Calculated properties

compound, case, theory, remark, result
a shorted capacitor of wurtzite AlN (0001) between Al(110) electrodes, "8 cation planes thick, fcc Al strained to fit the film, abrupt single-domain model, planes counted from the interface that the polarization points away from", r²SCAN+rVV10, not checked against measurements, out-of-plane polar cation-anion offset in cation plane 7 0.59 Å; out-of-plane polar cation-anion offset in cation plane 8 0.62 Å
P4mm BaTiO3(001) ferroelectric capacitor with RuO2-terminated SrRuO3(001) top and bottom electrodes in short circuit, "17 cation planes thick, ending in BaO, cubic perovskite SrRuO3 strained to fit the film, abrupt single-domain model, with Sr in place of all the outermost cations at its top interface, polarized away from the top interface, planes counted from the interface that the polarization points away from", r²SCAN+rVV10, not checked against measurements, out-of-plane polar cation-anion offset in cation plane 7 0.06 Å; out-of-plane polar cation-anion offset in cation plane 8 0.08 Å; out-of-plane polar cation-anion offset in cation plane 9 0.06 Å; out-of-plane polar cation-anion offset in cation plane 10 0.08 Å; out-of-plane polar cation-anion offset in cation plane 11 0.06 Å; out-of-plane polar cation-anion offset in cation plane 12 0.08 Å
wurtzite Al0.67Sc0.33N(0001) capacitor with short-circuited Cu(111) electrodes, "8-cation-layer monodomain film, minority cations ordered in zigzag chains, sharp interfaces, fcc Cu electrodes strained to the film lattice, layer index increasing in the direction of the polarization", r²SCAN+rVV10, not checked against measurements, out-of-plane polar cation-anion offset in cation plane 7 0.49 Å; out-of-plane polar cation-anion offset in cation plane 8 0.54 Å
wurtzite GaN(0001) capacitor with short-circuited Ag(111) electrodes, "8 cation layers thick, fcc Ag strained to match the film, abrupt interfaces, single domain, layers numbered along the polarization direction", r²SCAN+rVV10, not checked against measurements, out-of-plane polar cation-anion offset in cation plane 7 0.63 Å; out-of-plane polar cation-anion offset in cation plane 8 0.67 Å
MFM capacitor of tetragonal (P4mm) KNbO3 (001) with its TiC(001) top and bottom electrodes shorted, "16 cation planes thick, ending in NbO2 below and KO above, rock-salt TiC strained to fit the film, abrupt single-domain model, polarized away from the top interface, planes counted from the interface that the polarization points away from", r²SCAN+rVV10, not checked against measurements; the electrode is strained by up to 8.1%, out-of-plane polar cation-anion offset in cation plane 7 0.04 Å; out-of-plane polar cation-anion offset in cation plane 8 0.07 Å; out-of-plane polar cation-anion offset in cation plane 9 0.04 Å; out-of-plane polar cation-anion offset in cation plane 10 0.07 Å; out-of-plane polar cation-anion offset in cation plane 11 0.03 Å; out-of-plane polar cation-anion offset in cation plane 12 0.05 Å
a shorted capacitor of tetragonal (P4mm) KNbO3 (001) between VN(001) electrodes, "17 cation planes thick, ending in KO, rock-salt VN strained to fit the film, abrupt single-domain model, polarity named as it started, planes counted from the interface that the polarization points away from", r²SCAN+rVV10, not checked against measurements; the film lost most of its polarization as it relaxed, out-of-plane polar cation-anion offset in cation plane 7 0.07 Å; out-of-plane polar cation-anion offset in cation plane 8 0.07 Å; out-of-plane polar cation-anion offset in cation plane 9 0.02 Å; out-of-plane polar cation-anion offset in cation plane 10 -0.02 Å; out-of-plane polar cation-anion offset in cation plane 11 -0.04 Å; out-of-plane polar cation-anion offset in cation plane 12 -0.11 Å
a shorted capacitor of wurtzite Al0.67Sc0.33N (0001) between B-ended TiB2(0001) electrodes, "8 cation planes thick, ordered alloy with zigzag chains of the rarer cation, AlB2-type TiB2 strained to fit the film, abrupt single-domain model, planes counted from the interface that the polarization points away from", r²SCAN+rVV10, not checked against measurements; the electrode is strained by up to 6.8%; an electrode reconstructed, out-of-plane polar cation-anion offset in cation plane 7 0.54 Å; out-of-plane polar cation-anion offset in cation plane 8 0.60 Å
wurtzite Al0.67Sc0.33N(0001) capacitor with short-circuited Mo(110) electrodes, "8 cation planes thick, ordered alloy with zigzag chains of the rarer cation, bcc Mo strained to fit the film, abrupt single-domain model, with 1 N added for each outermost cation at its top interface, polarized toward the top interface, planes counted from the interface that the polarization points away from", r²SCAN+rVV10, not checked against measurements, out-of-plane polar cation-anion offset in cation plane 7 0.53 Å; out-of-plane polar cation-anion offset in cation plane 8 0.55 Å
a shorted capacitor of tetragonal (P4mm) KNbO3 (001) between Au(001) electrodes, "17 cation planes thick, ending in KO, fcc Au strained to fit the film, abrupt single-domain model, planes counted from the interface that the polarization points away from", r²SCAN+rVV10, not checked against measurements, out-of-plane polar cation-anion offset in cation plane 7 0.08 Å; out-of-plane polar cation-anion offset in cation plane 8 0.13 Å; out-of-plane polar cation-anion offset in cation plane 9 0.08 Å; out-of-plane polar cation-anion offset in cation plane 10 0.13 Å; out-of-plane polar cation-anion offset in cation plane 11 0.08 Å; out-of-plane polar cation-anion offset in cation plane 12 0.13 Å
a shorted capacitor of wurtzite Al0.67Sc0.33N (0001) between RuO2-ended SrRuO3(001) electrodes, "8 cation planes thick, ordered alloy with zigzag chains of the rarer cation, cubic perovskite SrRuO3 strained to fit the film, single domain, planes counted from the interface that the polarization points away from", r²SCAN+rVV10, not checked against measurements; the electrode is strained by up to 6.2%; an electrode reconstructed; an interface reacted, out-of-plane polar cation-anion offset in cation plane 7 0.44 Å; out-of-plane polar cation-anion offset in cation plane 8 0.24 Å
(111)-oriented polar orthorhombic Hf0.5Zr0.5O2 (space group Pca2_1) between short-circuited (0001)-oriented ruthenium electrodes, "10 cation planes thick, ordered alloy, hcp Ru strained to fit the film, abrupt single-domain model, polarization counted from cubic fluorite, planes counted from the interface that the polarization points away from", r²SCAN+rVV10, not checked against measurements, out-of-plane polar cation-anion offset in cation plane 7 0.18 Å; out-of-plane polar cation-anion offset in cation plane 8 0.18 Å; out-of-plane polar cation-anion offset in cation plane 9 0.17 Å; out-of-plane polar cation-anion offset in cation plane 10 0.22 Å
a shorted capacitor of wurtzite AlN (0001) between W(110) electrodes, "8 cation planes thick, bcc W strained to fit the film, abrupt single-domain model, polarized from bottom to top, with one N moved from the film's outermost layer into the electrode at the top interface, one per 42 Å², neutral cell, planes counted from the interface that the polarization points away from", r²SCAN+rVV10, not checked against measurements, out-of-plane polar cation-anion offset in cation plane 7 0.58 Å
wurtzite Al0.67Sc0.33N(0001) capacitor with short-circuited Al(111) electrodes, "8 cation planes thick, ordered alloy with zigzag chains of the rarer cation, fcc Al strained to fit the film, abrupt single-domain model, with 1/3 N removed for each outermost cation at its top interface, polarized toward the top interface, planes counted from the interface that the polarization points away from", r²SCAN+rVV10, not checked against measurements; an electrode reconstructed, out-of-plane polar cation-anion offset in cation plane 7 0.49 Å
a shorted capacitor of wurtzite Ga0.67Sc0.33N (0001) between Nb-ended NbN(111) electrodes, "8 cation planes thick, ordered alloy with zigzag chains of the rarer cation, rock-salt NbN strained to fit the film, abrupt single-domain model, planes counted from the interface that the polarization points away from", r²SCAN+rVV10, not checked against measurements; the electrode is strained by up to 6.2%, out-of-plane polar cation-anion offset in cation plane 7 0.60 Å; out-of-plane polar cation-anion offset in cation plane 8 0.57 Å
a shorted capacitor of wurtzite GaN (0001) between Re(0001) electrodes, "8 cation planes thick, hcp Re strained to fit the film, abrupt single-domain model, planes counted from the interface that the polarization points away from", r²SCAN+rVV10, not checked against measurements, out-of-plane polar cation-anion offset in cation plane 7 0.65 Å; out-of-plane polar cation-anion offset in cation plane 8 0.71 Å
tetragonal P4mm KNbO3(001) ferroelectric capacitor with Pd(001) electrodes under short-circuit boundary conditions, "17 cation planes thick, ending in NbO2, fcc Pd strained to fit the film, abrupt single-domain model, planes counted from the interface that the polarization points away from", r²SCAN+rVV10, not checked against measurements, out-of-plane polar cation-anion offset in cation plane 7 0.13 Å; out-of-plane polar cation-anion offset in cation plane 8 0.08 Å; out-of-plane polar cation-anion offset in cation plane 9 0.13 Å; out-of-plane polar cation-anion offset in cation plane 10 0.08 Å; out-of-plane polar cation-anion offset in cation plane 11 0.13 Å; out-of-plane polar cation-anion offset in cation plane 12 0.07 Å
short-circuited HfN(111)/Al0.67Sc0.33N(0001)/HfN(111) capacitor with a wurtzite film and Hf-terminated electrodes, "8 cation layers, cation-ordered alloy with the minority species in zigzag chains, rocksalt-structured HfN strained into lattice match with the film, sharp-interface monodomain model, layers indexed from the interface at the tail of P", r²SCAN+rVV10, not checked against measurements, out-of-plane polar cation-anion offset in cation plane 7 0.48 Å; out-of-plane polar cation-anion offset in cation plane 8 0.45 Å
a shorted capacitor of tetragonal (P4mm) BaTiO3 (001) between TiN(001) electrodes, "16 cation planes thick, ending in TiO2 below and BaO above, rock-salt TiN strained to fit the film, abrupt single-domain model, polarized away from the top interface, planes counted from the interface that the polarization points away from", r²SCAN+rVV10, not checked against measurements; the electrode is strained by up to 6.1%, out-of-plane polar cation-anion offset in cation plane 7 0.14 Å; out-of-plane polar cation-anion offset in cation plane 8 0.15 Å; out-of-plane polar cation-anion offset in cation plane 9 0.12 Å; out-of-plane polar cation-anion offset in cation plane 10 0.13 Å; out-of-plane polar cation-anion offset in cation plane 11 0.10 Å; out-of-plane polar cation-anion offset in cation plane 12 0.11 Å
a shorted capacitor of tetragonal (P4mm) KNbO3 (001) between SrO-ended SrMoO3(001) electrodes, "17 cation planes thick, ending in NbO2, cubic perovskite SrMoO3 strained to fit the film, abrupt single-domain model, planes counted from the interface that the polarization points away from", r²SCAN+rVV10, not checked against measurements, out-of-plane polar cation-anion offset in cation plane 7 0.11 Å; out-of-plane polar cation-anion offset in cation plane 8 0.06 Å; out-of-plane polar cation-anion offset in cation plane 9 0.06 Å; out-of-plane polar cation-anion offset in cation plane 10 0.02 Å; out-of-plane polar cation-anion offset in cation plane 11 -0.01 Å; out-of-plane polar cation-anion offset in cation plane 12 -0.03 Å
tetragonal P4mm PbTiO3(001) ferroelectric capacitor with Pt(001) electrodes under short-circuit boundary conditions, "17 cation planes thick, ending in TiO2, fcc Pt strained to fit the film, abrupt single-domain model, with Nb in place of all the outermost cations at its top interface, polarized away from the top interface, planes counted from the interface that the polarization points away from", r²SCAN+rVV10, not checked against measurements, out-of-plane polar cation-anion offset in cation plane 7 0.35 Å; out-of-plane polar cation-anion offset in cation plane 8 0.49 Å; out-of-plane polar cation-anion offset in cation plane 9 0.35 Å; out-of-plane polar cation-anion offset in cation plane 10 0.49 Å; out-of-plane polar cation-anion offset in cation plane 11 0.35 Å; out-of-plane polar cation-anion offset in cation plane 12 0.49 Å
short-circuited NbN(111)/ZnO(0001)/NbN(111) capacitor with a wurtzite film and Nb-terminated electrodes, "8 cation planes thick, rock-salt NbN strained to fit the film, single domain, planes counted from the interface that the polarization points away from", r²SCAN+rVV10, not checked against measurements; an interface reacted, out-of-plane polar cation-anion offset in cation plane 7 0.75 Å; out-of-plane polar cation-anion offset in cation plane 8 -1.99 Å
MFM capacitor of tetragonal (P4mm) PbTiO3 (001) with its VN(001) top and bottom electrodes shorted, "17 cation planes thick, ending in TiO2, rock-salt VN strained to fit the film, abrupt single-domain model, planes counted from the interface that the polarization points away from", r²SCAN+rVV10, not checked against measurements; the electrode is strained by up to 5.3%, out-of-plane polar cation-anion offset in cation plane 7 0.30 Å; out-of-plane polar cation-anion offset in cation plane 8 0.39 Å; out-of-plane polar cation-anion offset in cation plane 9 0.29 Å; out-of-plane polar cation-anion offset in cation plane 10 0.38 Å; out-of-plane polar cation-anion offset in cation plane 11 0.29 Å; out-of-plane polar cation-anion offset in cation plane 12 0.37 Å
a shorted capacitor of wurtzite Al0.75Y0.25N (0001) between Ta-ended TaN(111) electrodes, "8 cation planes thick, ordered alloy with zigzag chains of the rarer cation, rock-salt TaN strained to fit the film, abrupt single-domain model, planes counted from the interface that the polarization points away from", r²SCAN+rVV10, not checked against measurements; the electrode is strained by up to 7.8%; an electrode reconstructed, out-of-plane polar cation-anion offset in cation plane 7 0.60 Å; out-of-plane polar cation-anion offset in cation plane 8 0.57 Å
P4mm PbTiO3(001) ferroelectric capacitor with RuO2-terminated SrRuO3(001) top and bottom electrodes in short circuit, "17 cation planes thick, ending in PbO, cubic perovskite SrRuO3 strained to fit the film, abrupt single-domain model, with Sr in place of all the outermost cations at its top interface, polarized toward the top interface, planes counted from the interface that the polarization points away from", r²SCAN+rVV10, not checked against measurements, out-of-plane polar cation-anion offset in cation plane 7 0.23 Å; out-of-plane polar cation-anion offset in cation plane 8 0.19 Å; out-of-plane polar cation-anion offset in cation plane 9 0.23 Å; out-of-plane polar cation-anion offset in cation plane 10 0.19 Å; out-of-plane polar cation-anion offset in cation plane 11 0.23 Å; out-of-plane polar cation-anion offset in cation plane 12 0.19 Å